First-principles data

When Cs8MoAs14O4 in C2 is calculated with HSE06 hybrid DFT, the computed band gap is 2.10 eV. When Ba₈CuAuO₈ in Cm (nonmagnetic calculation) is calculated with r2SCAN meta-GGA, the density is 6.26 g/cm³ and the cohesive energy is 4.92 eV/atom. When a (2 1 1)-oriented Sr₃Tc₄O₁₂ surface in Im-3m is calculated with r2SCAN meta-GGA, the surface energy is 1.42 J/m2. When K₂AgO(NO₃) in Pca2₁ is calculated with r2SCAN meta-GGA, the volume is 16.9 Å³/atom. When Cs₂ZnSn in I4₁/amd is calculated with HSE06 hybrid DFT, the computed least direct gap is 0.35 eV and the computed band gap with spin-orbit coupling is 0.33 eV. We ran r2SCAN meta-GGA on Ag₂IrGa in P2/m and found that its volume is 15.5 Å³/atom. We ran r2SCAN meta-GGA on Ti2MnFeRuCu in P4/nmm (remark: the magnetic order is undecided) and found that its largest atomic moment is 3.75 μB, its magnetisation is 0.04 T, its size of the spin polarisation at Fermi level is 6 % and its lead of parallel spins over the best other order is -93.1 meV per magnetic atom. We ran PET-MAD, harmonic, on a structure that the potential relaxed and DFT didn't on PtWCl₆ in C2/m and found that its lowest optical phonon at Γ (negative if imaginary) by a learned potential is 55 cm⁻¹, its highest phonon at Γ without the LO shift by a learned potential is 379 cm⁻¹, its lowest phonon among the waves that double the cell (negative if imaginary) by a learned potential is 13 cm⁻¹, its most imaginary phonon (negative, or 0 if there is none) by a learned potential is 0 cm⁻¹, its top of the phonon spectrum by a learned potential is 381 cm⁻¹ and its mean phonon frequency by a learned potential is 194 cm⁻¹. When BaTiAs₂ in I-4m2 is calculated with r2SCAN meta-GGA, the density is 5.01 g/cm³, the energy above competing phases is 210 meV/atom and the cohesive energy is 4.11 eV/atom. We ran r2SCAN meta-GGA on GaRuO₃ in P2/c and found that its magnetic moment is 0.00 μB/atom. When TiNb4Te2Se6 in P63/mmc is calculated with r2SCAN meta-GGA, the volume is 21.9 Å³/atom. When HfNbFe3Rh in P63mc is calculated with r2SCAN meta-GGA, the largest atomic moment is 2.65 μB, the magnetisation is 0.00 T, the size of the spin polarisation at Fermi level is 0.00 % and the lead of parallel spins over the best other order is -63 meV per magnetic atom. We ran r2SCAN meta-GGA on MgFeTe₂ in P-3m1 and found that its volume is 24.6 Å³/atom. When Hf₄S₅ in P6₃/mmc is calculated with r²SCAN+rVV10, the density is 8.76 g/cm³, the energy above competing phases is 113 meV/atom, the cohesive energy is 6.34 eV/atom and the states at Fermi level is 0.52 per eV per atom. When Sc₃MgPtP₅ in P-3m1 is calculated with r²SCAN+rVV10, the formation energy is -1.25 eV/atom. We ran r²SCAN+rVV10 on Ba₂MnAuTe₂F₃ in P-3m1 and found that its magnetic moment is 0.00 μB/atom.